Relaxed structures from a DFT study of an Al vacancy near the interface of Si3N4 on the polar faces of Al0.25Ga0.75N

They can include metastable forms and reference structures, such as a clean host or a free molecule. Learned potentials proposed many of the starting structures, and made any amorphous part.

A periodic cell (Al19Ga55H21N146Si50, charge -1, net moment 2 μB), relaxed in r2SCAN:
291
Lattice="11.4786 0 0 -0.4415 11.4701 0 -0.3003 -0.2072 23.7841" pbc="T T T"
N 10.192 1.206 0.46
N 0.035 6.633 0.523
N 9.169 4.412 0.668
N 6.986 1.988 0.761
N 3.828 2.72 0.819
N 0.744 3.526 0.824
N 6.088 5.03 0.751
N 2.12 8.903 0.807
N 10.552 9.685 0.788
N 4.299 11.084 0.763
N 1.628 0.427 0.911
N 3.098 5.806 0.898
N 8.3 7.373 0.896
N 5.238 8.047 0.88
N 7.464 10.432 0.978
Ga 8.735 2.505 1.232
Al 0.397 1.686 1.339
Ga 1.789 7.049 1.341
Ga 10.135 7.863 1.316
Al 9.244 10.975 1.294
Ga 6.533 0.286 1.407
Ga 3.351 0.9 1.416
Ga 5.684 3.194 1.385
Ga 2.575 4.105 1.437
Ga 10.946 4.877 1.388
Ga 7.83 5.578 1.435
Al 4.756 6.272 1.424
Al 0.83 10.195 1.372
Ga 6.983 8.639 1.512
Ga 3.897 9.333 1.472
N 8.784 2.524 3.236
N 9.223 10.948 3.208
N 6.523 0.213 3.345
N 0.35 1.764 3.25
N 5.656 3.326 3.338
N 10.957 4.852 3.296
N 4.812 6.329 3.334
N 1.731 7.108 3.326
N 10.099 7.85 3.271
N 0.849 10.09 3.276
N 3.479 0.961 3.355
N 2.569 4.063 3.381
N 7.817 5.557 3.354
N 6.946 8.625 3.411
N 3.888 9.326 3.398
Ga 1.675 0.452 3.896
Ga 10.09 1.249 3.928
Ga 6.99 2.019 3.919
Ga 9.193 4.297 3.942
Al 3.038 5.836 3.906
Al 2.127 8.861 3.943
Ga 10.543 9.658 3.909
Ga 7.449 10.439 3.947
Ga 3.896 2.759 3.97
Ga 0.799 3.526 3.952
Al 6.077 5.068 3.964
Ga -0.035 6.617 3.975
Ga 8.322 7.357 3.967
Al 5.209 8.085 4
Ga 4.332 11.131 4.005
N 6.106 5.031 5.845
N 2.993 5.846 5.825
N 5.324 8.006 5.824
N 1.901 8.795 5.794
N 1.675 0.482 5.864
N 10.091 1.239 5.88
N 7.004 1.981 5.884
N 3.885 2.779 5.909
N 0.768 3.554 5.907
N 9.247 4.312 5.888
N -0.044 6.549 5.921
N 8.352 7.368 5.898
N 10.517 9.667 5.858
N 7.429 10.465 5.895
N 4.421 11.395 5.895
Al 6.598 0.237 6.528
Ga 8.767 2.52 6.507
Ga 5.667 3.262 6.525
Ga 2.561 4.07 6.519
Al 10.972 4.807 6.515
Ga 7.863 5.575 6.486
Ga 4.765 6.334 6.509
Al 1.711 7.067 6.485
Ga 10.119 7.882 6.521
Ga 6.967 8.658 6.494
Ga 0.81 10.184 6.54
Ga 9.204 10.928 6.536
Ga 3.411 1.001 6.556
Ga 0.373 1.754 6.551
N 6.559 0.233 8.412
N 8.759 2.516 8.447
N 10.987 4.799 8.41
N 7.826 5.565 8.425
N 1.717 7.085 8.359
N 6.964 8.637 8.43
N 3.399 1.038 8.499
N 0.413 1.715 8.522
N 5.63 3.287 8.483
N 2.606 4.027 8.478
N 4.825 6.304 8.458
N 10.114 7.922 8.464
N 0.819 10.225 8.494
N 9.204 10.928 8.487
N 3.922 9.34 8.918
Ga 9.197 4.325 9.029
Al 6.106 5.038 9.049
Ga -0.042 6.608 9.031
Ga 8.32 7.372 9.017
Al 5.254 8.069 9.001
Ga 2.091 8.861 9.048
Ga 4.315 11.2 9.005
Ga 10.085 1.246 9.108
Ga 6.985 2.01 9.094
Al 3.893 2.78 9.102
Ga 0.84 3.531 9.132
Ga 3.027 5.835 9.098
Ga 7.422 10.41 9.088
Al 1.714 0.469 9.171
Ga 10.55 9.707 9.192
N 6.135 5.004 10.94
N 8.357 7.392 10.926
N 5.281 8.035 10.908
N 3.9 2.796 11
N 9.199 4.321 10.951
N 2.972 5.865 11.043
N -0.011 6.646 10.951
N 2.104 8.813 11.046
Al 3.912 9.322 10.976
N 7.427 10.417 11.046
N 4.28 11.18 10.967
N 1.693 0.47 11.097
N 10.071 1.305 11.052
N 7.05 1.994 11.062
N 0.821 3.507 11.13
N 10.557 9.77 11.21
Ga 10.97 4.878 11.527
Ga 6.464 0.18 11.595
Al 8.79 2.589 11.578
Ga 5.675 3.24 11.626
Ga 7.861 5.632 11.58
Ga 4.794 6.291 11.585
Ga 10.108 7.911 11.605
Ga 6.982 8.599 11.588
Ga 3.484 0.999 11.719
Al 0.356 1.717 11.652
Al 1.679 7.099 11.688
Ga 2.608 4.083 11.782
Ga 9.128 11.03 11.751
Ga 0.962 10.122 11.884
H 0.226 1.523 13.23
H 3.743 1.162 13.303
N 6.098 0.002 13.422
N 8.944 2.944 13.388
N 10.796 5.203 13.455
N 8.085 5.773 13.496
N 5.051 6.078 13.468
N 9.995 7.823 13.5
N 6.979 8.285 13.474
N 1.397 7.149 13.56
N 4.052 8.59 13.613
N 5.579 3.13 13.73
N 2.959 4.272 13.661
H 4.252 9.592 13.728
N 9.021 -0.005 13.802
N 1.588 9.827 13.824
H 6.552 3.381 13.944
H -0.009 4.539 13.869
Si 9.152 4.567 13.932
Si 8.395 7.418 14.009
Si -0.206 6.848 14.117
Si 5.469 7.617 14.056
Si 4.567 4.644 14.214
H 0.444 2.651 14.289
Si 2.425 8.338 14.308
H 9.321 10.968 14.348
Si 5.598 1.332 14.438
Si 6.954 11.173 14.484
Si 8.833 1.716 14.564
N 0.553 3.385 15.004
N 7.258 1.378 15.149
Si 2.175 3.895 15.118
Si 0.903 10.594 15.11
N 1.524 0.801 15.374
N 10.673 10.641 15.534
N 9.203 4.319 15.602
N 3.366 2.733 15.712
N 8.471 7.855 15.719
N 4.657 0.462 15.774
N 10.094 1.832 15.767
N 5.7 7.626 15.78
N 6.59 10.168 15.793
N -0.382 6.789 15.873
Si 10.617 3.454 16.023
N 4.711 4.826 15.951
N 2.789 8.024 16.039
Si -0.1 0.803 16.128
Si 3.022 1.17 16.14
H 9.05 5.117 16.204
N 1.951 5.243 16.252
Si 7.033 8.576 16.294
Si 9.809 7.583 16.749
Si 4.37 7.922 16.749
Si 4.536 3.338 16.84
N 1.288 10.03 16.761
Si 5.263 10.853 16.769
H 6.416 2.056 16.915
Si 0.502 5.75 17.002
Si 3.446 5.391 17.053
Si -0.363 10.197 17.152
Si 2.506 9.15 17.447
N 4.245 9.57 17.391
N 11.072 4.205 17.467
N 5.699 2.363 17.581
H 6.809 6.043 17.689
N 2.594 1.346 17.79
N 10.305 8.914 17.797
N -0.149 0.315 17.86
N 9.399 6.432 17.943
N 6.857 0.116 18.029
N 4.059 6.692 17.96
N 7.091 8.762 18.011
N 3.493 4.001 18.058
H 2.037 0.608 18.193
N 0.607 6.739 18.445
H 8.754 2.132 18.473
Si 7.926 5.99 18.644
Si 7.373 10.355 18.729
Si 2.663 2.73 18.787
Si 10.059 3.883 18.901
Si 5.924 1.271 19.001
N 9.635 2.202 18.977
N 8.351 4.424 19.19
Si 10.566 6.508 19.224
N 2.105 8.843 19.194
Si 10.357 0.682 19.27
N 8.977 10.667 19.363
Si 10.111 9.294 19.495
Si 6.5 8.123 19.568
Si 4.273 6.275 19.673
N 4.976 -0.06 19.806
N 1.284 3.024 19.813
Si 1.606 7.263 19.794
N 10.922 4.973 19.931
N 3.792 2.308 19.988
N 5.426 4.901 20.016
N 2.563 5.855 20.133
N 7.496 6.859 20.1
N 4.894 7.922 20.129
N 6.392 2.474 20.226
N 9.902 7.768 20.17
N 6.635 9.754 20.168
Si 7.106 4.042 20.286
N 2.137 0.315 20.362
Si 1.715 10.06 20.432
Si 1.12 4.651 20.462
N -0.03 9.886 20.458
Si 3.769 0.744 20.644
Si 4.889 3.37 20.603
Si 4.78 9.737 20.65
Si 1.122 1.595 20.9
N 10.982 0.936 20.993
H -0.39 10.702 20.969
Si 8.692 7.373 21.315
N 0.705 7.368 21.415
H 0.165 8.233 21.372
N 3.137 9.877 21.527
Si 7.259 10.096 21.763
N 8.363 0.286 22.003
N 7.345 4.319 22.025
N 0.769 4.829 22.175
N 9.541 6.029 22.207
N 8.207 8.75 22.166
H 7.559 0.829 22.342
N 4.068 0.945 22.323
N 4.506 3.651 22.26
N 5.529 10.152 22.255
Si 9.802 1.26 22.364
N 1.663 2.299 22.385
N 10.102 3.039 22.366
H 5.474 6.143 22.38
Si -0.168 6.242 22.492
Si 8.953 4.406 22.679
Si 5.763 4.753 22.784
Si 4.047 10.831 22.8
Si 3.419 2.418 22.884
Si 0.364 3.351 22.886
H 10.181 9.447 23.549
H 4.963 7.9 23.643
H 1.903 8.674 23.57
H 7.946 7.317 23.669
H 6.961 10.132 23.778

A periodic cell (Al19Ga55H21N146Si50, net moment 1 μB), relaxed in r2SCAN:
291
Lattice="11.4786 0 0 -0.4415 11.4701 0 -0.3003 -0.2072 23.7841" pbc="T T T"
H 7.179 10.323 0.058
N 10.174 1.222 0.475
N 0.032 6.659 0.536
N 9.157 4.434 0.683
N 6.964 2.003 0.816
N 3.817 2.745 0.837
N 0.736 3.547 0.835
N 6.068 5.071 0.782
N 10.536 9.707 0.812
N 4.285 11.104 0.793
N 1.62 0.447 0.929
N 8.272 7.413 0.944
N 2.127 8.937 0.873
N 3.102 5.84 0.957
N 5.207 8.098 0.979
N 7.424 10.443 1.034
Ga 8.723 2.522 1.245
Al 0.386 1.702 1.349
Ga 10.122 7.885 1.335
Al 9.215 10.988 1.309
Ga 3.341 0.922 1.439
Ga 5.667 3.229 1.407
Ga 10.939 4.9 1.397
Ga 1.781 7.082 1.381
Al 0.816 10.219 1.405
Ga 6.493 0.306 1.466
Ga 2.565 4.133 1.452
Ga 7.82 5.604 1.45
Al 4.747 6.323 1.493
Ga 6.948 8.657 1.611
Ga 3.876 9.397 1.6
N 9.191 10.962 3.228
N 0.333 1.781 3.26
N 8.773 2.544 3.252
N 10.944 4.87 3.306
N 10.078 7.866 3.296
N 0.822 10.114 3.299
N 6.48 0.245 3.421
N 3.462 1.007 3.376
N 5.642 3.378 3.364
N 2.551 4.099 3.398
N 7.803 5.579 3.377
N 4.799 6.414 3.443
N 1.714 7.136 3.355
N 6.892 8.641 3.531
N 3.859 9.422 3.537
Ga 1.66 0.467 3.9
Ga 10.078 1.263 3.932
Ga 6.979 2.06 3.923
Ga 9.186 4.314 3.949
Al 3.011 5.868 3.937
Ga 10.526 9.676 3.931
Ga 3.877 2.804 3.976
Ga 0.784 3.542 3.954
Al 6.064 5.113 3.994
Ga -0.045 6.634 3.996
Ga 8.313 7.369 3.989
Ga 7.428 10.471 3.975
Al 5.136 8.18 4.134
Al 2.078 8.888 4.052
Ga 4.288 11.257 4.225
N 1.91 8.775 5.847
N 1.713 0.463 5.87
N 10.095 1.238 5.887
N 6.987 1.993 5.897
N 3.888 2.791 5.917
N 0.76 3.54 5.911
N 9.229 4.302 5.901
N 6.088 5.091 5.879
N 2.975 5.844 5.86
N -0.079 6.515 5.941
N 8.327 7.366 5.926
N 10.473 9.677 5.877
N 7.381 10.475 5.927
N 5.129 8.207 6.139
Ga 3.541 0.927 6.432
Al 6.54 0.252 6.495
Ga 0.403 1.729 6.539
Ga 8.766 2.508 6.509
Ga 5.658 3.284 6.52
Ga 2.546 4.049 6.517
Al 10.962 4.784 6.519
Ga 7.868 5.565 6.509
Al 1.678 7.098 6.47
Ga 10.132 7.882 6.517
Ga 0.835 10.129 6.505
Ga 9.196 10.938 6.538
Ga 4.713 6.299 6.582
Ga 7.038 8.668 6.552
N 4.454 9.33 6.808
N 4.123 9.206 8.216
N 6.546 0.19 8.387
N 3.468 0.943 8.44
N 11.001 4.762 8.419
N 7.843 5.532 8.446
N 1.746 7.038 8.37
N 0.437 1.676 8.512
N 8.77 2.479 8.453
N 5.648 3.254 8.48
N 2.62 3.968 8.479
N 4.845 6.245 8.517
N 10.142 7.893 8.466
N 7.015 8.595 8.476
N 0.878 10.168 8.494
N 9.228 10.902 8.491
Ga 9.215 4.286 9.033
Ga -0.021 6.573 9.02
Ga 8.374 7.326 9.026
Al 5.328 7.981 9.041
Ga 2.177 8.808 8.985
Ga 4.342 11.09 8.993
Al 1.75 0.424 9.112
Ga 10.11 1.218 9.103
Ga 6.994 1.974 9.075
Al 3.916 2.713 9.064
Ga 0.852 3.489 9.126
Al 6.134 4.981 9.065
Ga 3.027 5.767 9.102
Ga 7.453 10.392 9.081
Ga 10.589 9.675 9.171
N 0 6.618 10.943
N 8.369 7.354 10.931
N 5.239 8.051 10.905
N 4.289 10.993 10.937
N 1.711 0.429 11.041
N 10.088 1.276 11.048
N 7.054 1.948 11.047
N 3.918 2.725 10.971
N 9.211 4.29 10.955
N 6.15 4.965 10.956
N 2.981 5.806 11.043
N 2.222 8.779 10.997
N 7.45 10.392 11.039
N 0.833 3.469 11.127
N 10.582 9.733 11.193
Ga 10.986 4.843 11.527
Ga 6.476 0.138 11.573
Al 0.379 1.676 11.634
Al 8.803 2.555 11.575
Ga 5.679 3.191 11.622
Ga 7.88 5.595 11.59
Ga 4.799 6.234 11.557
Ga 10.123 7.881 11.601
Ga 7.012 8.575 11.559
Al 3.95 9.229 11.579
Ga 3.492 0.927 11.665
Al 1.69 7.052 11.651
Ga 9.155 11.006 11.749
Ga 2.619 4.02 11.777
Ga 0.976 10.094 11.815
H 3.707 1.059 13.24
H 0.273 1.466 13.212
N 6.098 -0.002 13.406
N 8.951 2.93 13.381
N 6.99 8.271 13.444
N 10.805 5.188 13.452
N 8.086 5.758 13.503
N 5.02 6.094 13.453
N 1.404 7.149 13.526
N 10.003 7.808 13.493
N 4.069 8.679 13.532
N 5.58 3.12 13.72
N 2.961 4.259 13.651
N 9.032 -0.021 13.794
N 1.586 9.825 13.788
H 6.554 3.373 13.928
H -0.005 4.523 13.874
Si 9.159 4.551 13.934
H 4.272 9.617 13.919
Si 8.406 7.405 14.007
Si 5.499 7.606 14.038
Si -0.202 6.832 14.11
Si 4.562 4.641 14.21
H 0.455 2.635 14.296
Si 2.393 8.338 14.3
H 9.331 10.955 14.349
Si 5.623 1.331 14.448
Si 6.964 11.165 14.471
Si 8.851 1.704 14.559
N 0.559 3.375 15.002
N 7.271 1.367 15.135
Si 2.179 3.89 15.117
Si 0.904 10.595 15.087
N 1.536 0.795 15.37
N 10.678 10.641 15.518
N 9.208 4.305 15.602
N 3.376 2.732 15.707
N 5.694 7.652 15.749
N 8.469 7.853 15.712
N 4.667 0.461 15.763
N 10.104 1.825 15.762
N 6.594 10.172 15.785
N 4.714 4.83 15.941
N -0.377 6.786 15.863
Si 10.623 3.446 16.029
N 2.816 8.043 15.99
Si -0.09 0.799 16.129
Si 3.029 1.172 16.141
H 9.047 5.101 16.205
N 1.953 5.249 16.239
Si 7.04 8.585 16.298
Si 9.811 7.579 16.747
Si 4.374 7.926 16.74
N 1.288 10.01 16.732
Si 4.541 3.342 16.84
Si 5.275 10.862 16.777
H 6.43 2.066 16.934
Si 3.446 5.392 17.049
Si 0.503 5.747 17.004
Si -0.361 10.191 17.141
Si 2.512 9.162 17.446
N 4.247 9.573 17.379
N 11.078 4.206 17.467
N 5.7 2.367 17.585
H 6.813 6.046 17.693
N 2.599 1.349 17.79
N 10.301 8.914 17.788
N -0.141 0.308 17.854
N 9.4 6.431 17.941
N 4.054 6.703 17.947
N 6.849 0.121 18.035
N 7.081 8.769 18.012
N 3.493 4.004 18.051
H 2.041 0.614 18.196
N 0.606 6.748 18.439
H 8.747 2.138 18.494
Si 7.928 5.994 18.652
Si 7.368 10.362 18.743
Si 2.67 2.733 18.794
Si 10.06 3.888 18.907
Si 5.914 1.282 19.018
N 9.645 2.206 18.967
N 8.353 4.431 19.204
Si 10.567 6.515 19.226
N 2.105 8.855 19.186
Si 10.363 0.685 19.271
N 8.977 10.673 19.357
Si 10.108 9.299 19.491
Si 6.496 8.129 19.578
Si 4.27 6.283 19.675
N 4.977 -0.056 19.821
N 1.294 3.033 19.821
Si 1.603 7.274 19.793
N 10.928 4.981 19.931
N 3.809 2.309 19.985
N 5.419 4.911 20.018
N 2.562 5.865 20.127
N 7.495 6.866 20.104
N 4.887 7.93 20.126
N 6.397 2.486 20.239
N 9.894 7.776 20.169
N 6.636 9.757 20.184
Si 7.104 4.057 20.303
N 2.137 0.328 20.37
N -0.031 9.896 20.446
Si 1.714 10.071 20.435
Si 1.123 4.66 20.47
Si 4.89 3.38 20.619
Si 3.77 0.749 20.662
Si 4.777 9.743 20.668
Si 1.12 1.605 20.912
N 10.979 0.946 20.997
H -0.394 10.705 20.966
Si 8.691 7.38 21.327
N 0.701 7.378 21.409
H 0.164 8.244 21.369
N 3.132 9.887 21.536
Si 7.254 10.097 21.788
N 8.358 0.288 22.019
N 7.331 4.344 22.044
N 0.769 4.843 22.183
N 9.541 6.04 22.217
N 8.201 8.75 22.186
H 7.551 0.833 22.347
N 4.064 0.954 22.342
N 4.499 3.664 22.273
N 5.522 10.153 22.276
Si 9.794 1.271 22.375
N 1.657 2.311 22.396
N 10.093 3.052 22.378
H 5.45 6.169 22.395
Si -0.167 6.258 22.503
Si 8.943 4.423 22.694
Si 5.744 4.782 22.808
Si 4.039 10.837 22.826
Si 3.412 2.43 22.903
Si 0.358 3.366 22.897
H 1.954 8.722 23.641
H 10.174 9.468 23.572
H 7.898 7.394 23.72
H 4.921 7.974 23.743

A periodic cell (Al19Ga55H21N146Si50, net moment 3 μB), relaxed in r2SCAN:
291
Lattice="11.4786 0 0 -0.4415 11.4701 0 -0.3003 -0.2072 23.7841" pbc="T T T"
H 7.27 10.332 -0.001
N 10.193 1.206 0.462
N 0.038 6.635 0.525
N 9.171 4.413 0.669
N 6.987 1.986 0.768
N 3.83 2.72 0.822
N 0.747 3.527 0.826
N 6.089 5.03 0.755
N 2.123 8.902 0.816
N 10.555 9.685 0.796
N 4.301 11.084 0.763
N 1.631 0.425 0.917
N 3.1 5.806 0.916
N 8.303 7.373 0.903
N 5.24 8.047 0.891
N 7.466 10.43 0.985
Ga 8.738 2.503 1.23
Al 0.4 1.685 1.339
Ga 1.789 7.049 1.347
Ga 10.138 7.862 1.319
Al 9.246 10.974 1.297
Ga 6.534 0.283 1.408
Ga 3.354 0.899 1.419
Ga 5.685 3.193 1.388
Ga 2.576 4.101 1.443
Ga 10.948 4.877 1.388
Ga 7.832 5.577 1.436
Al 4.761 6.271 1.429
Al 0.832 10.195 1.379
Ga 6.987 8.639 1.518
Ga 3.899 9.335 1.476
N 8.786 2.52 3.239
N 9.225 10.943 3.215
N 0.354 1.759 3.255
N 5.658 3.323 3.345
N 10.96 4.849 3.298
N 4.815 6.329 3.346
N 1.734 7.108 3.337
N 10.102 7.847 3.279
N 0.853 10.087 3.286
N 6.524 0.208 3.351
N 3.483 0.956 3.362
N 2.572 4.059 3.389
N 7.82 5.554 3.358
N 6.947 8.622 3.423
N 3.891 9.324 3.409
Ga 1.679 0.448 3.902
Ga 10.094 1.247 3.927
Ga 6.994 2.014 3.92
Ga 9.197 4.292 3.939
Al 3.039 5.832 3.91
Ga 10.547 9.656 3.913
Ga 3.898 2.753 3.974
Ga 0.801 3.522 3.951
Al 6.08 5.062 3.964
Ga -0.032 6.613 3.978
Ga 8.327 7.352 3.966
Al 5.209 8.085 3.988
Al 2.13 8.86 3.95
Ga 7.452 10.438 3.952
Ga 4.334 11.131 4.016
N 6.107 5.029 5.85
N 2.995 5.841 5.837
N 5.345 7.983 5.834
N 1.919 8.791 5.809
N 1.682 0.472 5.878
N 10.096 1.235 5.882
N 7.005 1.971 5.891
N 3.887 2.768 5.918
N 0.77 3.547 5.908
N 9.251 4.306 5.889
N -0.037 6.545 5.93
N 8.352 7.363 5.902
N 10.526 9.662 5.867
N 7.431 10.461 5.907
N 4.422 11.37 5.913
Al 6.593 0.229 6.54
Ga 0.378 1.746 6.549
Ga 8.77 2.512 6.504
Ga 5.669 3.251 6.523
Ga 2.561 4.056 6.516
Al 10.976 4.8 6.513
Ga 7.869 5.565 6.484
Ga 4.761 6.303 6.524
Al 1.716 7.065 6.499
Ga 10.126 7.878 6.518
Ga 6.994 8.66 6.509
Ga 9.213 10.925 6.533
Ga 3.422 0.985 6.566
Ga 0.821 10.173 6.553
N 6.553 0.222 8.433
N 8.762 2.507 8.447
N 10.992 4.791 8.41
N 7.829 5.555 8.423
N 1.727 7.09 8.379
N 6.964 8.629 8.445
N 3.414 1.015 8.522
N 0.417 1.704 8.522
N 5.632 3.28 8.484
N 2.609 4.012 8.478
N 4.828 6.302 8.474
N 10.115 7.914 8.463
N 0.84 10.203 8.517
N 9.213 10.92 8.486
N 3.932 9.337 8.607
Ga 9.201 4.315 9.023
Al 6.112 5.026 9.043
Ga -0.04 6.601 9.022
Ga 8.327 7.358 9.006
Al 5.252 8.068 9.007
Ga 4.317 11.166 9.034
Ga 10.089 1.239 9.105
Ga 6.988 2.005 9.089
Al 3.898 2.766 9.099
Ga 0.841 3.519 9.128
Ga 3.023 5.816 9.092
Ga 2.131 8.857 9.092
Ga 7.433 10.409 9.086
Al 1.716 0.459 9.17
Ga 10.556 9.697 9.184
N 9.195 4.314 10.946
N 6.132 4.999 10.938
N -0.017 6.641 10.944
N 8.349 7.381 10.916
N 5.223 8.078 10.906
N 10.07 1.298 11.05
N 3.903 2.769 10.998
N 2.966 5.843 11.036
N 7.434 10.413 11.044
N 4.266 11.058 10.994
N 1.687 0.458 11.092
N 7.042 1.983 11.059
N 0.818 3.497 11.128
N 2.169 8.805 11.073
N 10.558 9.757 11.204
Ga 10.967 4.868 11.523
Ga 6.468 0.17 11.581
Al 8.788 2.581 11.574
Ga 5.671 3.23 11.627
Ga 7.863 5.622 11.576
Ga 4.786 6.269 11.55
Ga 10.101 7.902 11.597
Ga 6.989 8.597 11.556
Al 3.928 9.265 11.569
Ga 3.476 0.973 11.705
Al 0.352 1.709 11.652
Al 1.668 7.071 11.671
Ga 2.604 4.059 11.78
Ga 9.133 11.028 11.755
Ga 0.943 10.119 11.864
H 0.226 1.51 13.229
H 3.723 1.128 13.283
N 6.092 0.013 13.412
N 8.941 2.948 13.381
N 10.792 5.204 13.448
N 5.008 6.112 13.447
N 6.979 8.286 13.442
N 8.073 5.774 13.492
N 1.393 7.154 13.542
N 9.991 7.821 13.489
N 4.056 8.695 13.537
N 5.575 3.145 13.721
N 2.951 4.28 13.652
N 9.021 -0.001 13.797
N 1.572 9.835 13.807
H 6.547 3.396 13.937
H -0.018 4.537 13.867
Si 9.146 4.569 13.93
H 4.259 9.632 13.923
Si 8.394 7.418 13.999
Si 5.486 7.624 14.032
Si -0.215 6.845 14.11
Si 4.554 4.66 14.206
H 0.442 2.653 14.288
Si 2.383 8.348 14.304
Si 5.602 1.346 14.44
H 9.32 10.974 14.35
Si 6.955 11.185 14.476
Si 8.837 1.724 14.559
N 0.549 3.391 14.997
N 7.258 1.387 15.137
Si 2.17 3.902 15.113
Si 0.893 10.607 15.101
N 1.522 0.809 15.368
N 10.667 10.652 15.524
N 9.199 4.323 15.598
N 3.367 2.742 15.701
N 5.685 7.66 15.744
N 8.462 7.861 15.706
N 4.655 0.468 15.762
N 10.092 1.839 15.763
N 6.585 10.18 15.78
N 4.707 4.841 15.937
N -0.386 6.796 15.862
Si 10.614 3.461 16.021
N 2.805 8.051 15.995
Si -0.103 0.812 16.129
Si 3.02 1.181 16.135
H 9.04 5.117 16.204
N 1.947 5.258 16.238
Si 7.032 8.592 16.286
Si 9.803 7.588 16.742
Si 4.368 7.933 16.738
N 1.281 10.026 16.742
Si 4.536 3.35 16.832
Si 5.265 10.868 16.769
H 6.423 2.073 16.917
Si 3.44 5.399 17.045
Si 0.497 5.755 16.998
Si -0.37 10.202 17.145
Si 2.505 9.168 17.443
N 4.242 9.58 17.378
N 11.072 4.213 17.462
N 5.696 2.372 17.573
H 6.808 6.048 17.682
N 2.591 1.356 17.783
N 10.296 8.92 17.786
N -0.148 0.319 17.854
N 9.396 6.437 17.934
N 4.051 6.707 17.943
N 6.851 0.125 18.022
N 3.49 4.01 18.046
N 7.08 8.771 17.999
H 2.033 0.62 18.188
N 0.603 6.75 18.434
H 8.746 2.141 18.487
Si 7.924 5.995 18.639
Si 7.369 10.364 18.726
Si 2.665 2.738 18.784
Si 10.059 3.889 18.9
Si 5.915 1.282 19.001
N 9.639 2.208 18.971
N 8.351 4.431 19.187
Si 10.565 6.515 19.217
N 2.104 8.853 19.181
Si 10.358 0.688 19.269
N 8.975 10.674 19.353
Si 10.107 9.3 19.489
Si 6.498 8.129 19.563
Si 4.271 6.282 19.666
N 4.975 -0.056 19.8
N 1.29 3.031 19.812
Si 1.602 7.272 19.786
N 10.925 4.981 19.925
N 3.803 2.311 19.974
N 5.422 4.909 20.008
N 2.562 5.864 20.121
N 7.495 6.866 20.092
N 4.89 7.928 20.117
N 6.395 2.482 20.222
N 9.898 7.774 20.163
N 6.635 9.758 20.164
Si 7.107 4.049 20.285
N 2.137 0.323 20.356
N -0.031 9.892 20.445
Si 1.714 10.068 20.426
Si 1.121 4.658 20.46
Si 3.77 0.748 20.641
Si 4.89 3.377 20.602
Si 4.778 9.742 20.647
Si 1.122 1.601 20.899
N 10.983 0.94 20.989
H -0.391 10.706 20.961
Si 8.691 7.378 21.313
N 0.703 7.373 21.407
H 0.162 8.238 21.366
N 3.134 9.882 21.521
Si 7.258 10.099 21.761
N 8.363 0.289 22.002
N 7.345 4.325 22.024
N 0.771 4.834 22.174
N 9.542 6.034 22.205
N 8.205 8.753 22.165
H 7.558 0.834 22.336
N 4.069 0.948 22.32
N 4.505 3.654 22.258
N 5.527 10.153 22.251
Si 9.802 1.262 22.363
N 1.664 2.302 22.384
N 10.104 3.042 22.367
H 5.471 6.146 22.384
Si -0.167 6.247 22.489
Si 8.954 4.41 22.678
Si 5.763 4.755 22.786
Si 4.046 10.833 22.799
Si 3.42 2.419 22.886
Si 0.366 3.355 22.886
H 1.905 8.675 23.579
H 10.188 9.448 23.556
H 7.948 7.318 23.675
H 4.967 7.9 23.654
